Calculated properties

When Ta3Ru2 (P4/mmm) is calculated with r2SCAN, the resistivity times mean free path along worst axis is 27.4 ×10⁻¹⁶ Ω m² and the spin polarisation of current is 16 %.
We ran r2SCAN on Pt7MgSb2 (I4/mmm) and found that its resistivity times mean free path along worst axis is 12.8 ×10⁻¹⁶ Ω m².
We ran r2SCAN on MoCr2Ga (P42/mmc) and found that its resistivity times mean free path along worst axis is 23.9 ×10⁻¹⁶ Ω m².
When Co5ZnAl2B2 (P4/mbm) is calculated with r2SCAN, the resistivity times mean free path along worst axis is 45.3 ×10⁻¹⁶ Ω m².
We ran r2SCAN on Ga4AuSr2Ge3 (P-4m2) and found that its resistivity times mean free path along worst axis is 90.2 ×10⁻¹⁶ Ω m².
When Sc4Sb3As (Cmmm) is calculated with r2SCAN, the resistivity times mean free path along worst axis is 65.1 ×10⁻¹⁶ Ω m².
We ran r2SCAN on Ga4Ni5Ca2 (Fmmm) and found that its resistivity times mean free path along worst axis is 34.0 ×10⁻¹⁶ Ω m².
We ran r2SCAN on CrMo5 (Cmmm) and found that its resistivity times mean free path along worst axis is 19.0 ×10⁻¹⁶ Ω m².
When Zr3RhO (Cmcm) is calculated with r2SCAN, the resistivity times mean free path along worst axis is 28.7 ×10⁻¹⁶ Ω m².
When Ru2NiLa6 (C2/m) is calculated with r2SCAN, the resistivity times mean free path along worst axis is 35.1 ×10⁻¹⁶ Ω m² and the spin polarisation of current is 10 %.
When Pd2AuAl2 (P4/mbm) is calculated with r2SCAN, the resistivity times mean free path along worst axis is 17.6 ×10⁻¹⁶ Ω m².
When Zn5Cu2TiHf2 (P4/mbm) is calculated with r2SCAN, the resistivity times mean free path along worst axis is 36.6 ×10⁻¹⁶ Ω m² and the spin polarisation of current is -8 %.